Calculated properties

Ag2SiS3 (001) (P21/c)/OsSb2 (101) (Pnnm) junction / r²SCAN+rVV10 with HSE06 band edges / valence band offset E_v(film) − E_v(substrate) -1.10 eV / conduction band offset E_c(film) − E_c(substrate) 0.53 eV
Al4C3 (0001) (R-3m)/AgBr (100) (Fm-3m) junction / r²SCAN+rVV10 with HSE06 band edges / valence band offset E_v(film) − E_v(substrate) 0.11 eV / conduction band offset E_c(film) − E_c(substrate) 0.31 eV
Fm-3m MnO(100) on I-42d AgAlSe2(101) / r²SCAN+rVV10 with HSE06 band edges / valence band offset E_v(film) − E_v(substrate) -0.63 eV / conduction band offset E_c(film) − E_c(substrate) 0.07 eV
Ga2O3 (100) (C2/m)/AlInAs2 (001) (P-4m2) [zincblende (100)] junction / r²SCAN+rVV10 with HSE06 band edges / valence band offset E_v(film) − E_v(substrate) -3.43 eV / conduction band offset E_c(film) − E_c(substrate) -0.66 eV